Calculated properties

r2SCAN with HSE06's shift run on a-Sb36As19P15Te30 (remark: a learned potential made the glass) finished: n(1550 nm) = 5.205
r2SCAN with HSE06's shift run on a-Ge25Se45Te30 (remark: a learned potential made the glass) finished: n(1550 nm) = 2.921
r2SCAN with HSE06's shift run on a-Si36Te64 (remark: a learned potential made the glass) finished: n(1550 nm) = 2.895
r2SCAN with HSE06's shift run on a-Ga27Ge18Se55 (remark: a learned potential made the glass) finished: n(1550 nm) = 2.880
r2SCAN with HSE06's shift run on a-Ge10Se90 (remark: a learned potential made the glass) finished: n(1550 nm) = 2.584
r2SCAN with HSE06's shift run on a-Ga26Ge20Se54 (remark: a learned potential made the glass) finished: n(1550 nm) = 2.909
r2SCAN with HSE06's shift run on a-Ge23Sb21S30Te26 (remark: a learned potential made the glass) finished: n(1550 nm) = 3.761
r2SCAN with HSE06's shift run on a-As46Ge24Te30 (remark: a learned potential made the glass) finished: n(1550 nm) = 4.209
r2SCAN with HSE06's shift run on a-Ge20Se50Te30 (remark: a learned potential made the glass) finished: n(1550 nm) = 3.016
r2SCAN with HSE06's shift run on amorphous Si37S63 (remark: a learned potential made the glass) finished: n(1550 nm) = 1.877
r2SCAN with HSE06's shift run on amorphous As50Sn15Te35 (remark: a learned potential made the glass) finished: n(1550 nm) = 4.717
r2SCAN with HSE06's shift run on a-Sb30Ge8Se62 (remark: a learned potential made the glass) finished: n(1550 nm) = 2.978